Computed values

alpha-gallium nitride, complex formed by the F interstitial and a Mn-on-Ga substitution, charge -1, spin 2, about Cs symmetry, nucleus: Ga with 4 N at 1.94 to 1.96 Å, 3.2 Å from the atom with the most spin by DD-PBE0 on HSE06 geometries => C_Q(⁶⁹Ga) -4.10 MHz, N↑ − N↓ in the atom's Voronoi cell 0.008 electrons
beta-Ga2O3 (space group C2/m), In on Ga's site next to Zn on Ga's site, charge 0, spin 1/2, on the Ga site with 4 O at a mean 1.84 Å and the Ga site with 6 O at a mean 2.00 Å, about Cs symmetry, nucleus: Ga with 6 O at 1.92 to 2.08 Å, 2.05 Å from the atom with the most spin, mean of 2 alike by HSE06 => C_Q(⁶⁹Ga) 14.9 MHz, η_Q 0.48, N↑ − N↓ in the atom's Voronoi cell -0.006 electrons, net s-electron spin within the atom's projector augmented-wave sphere -0.003 electrons, net p-electron spin within the atom's projector augmented-wave sphere -0.006 electrons